With RS-DDH, we obtain for MgSrBa$_{2}$S$_{4}$ (Cmmm) a calculated band gap of 3.61 eV.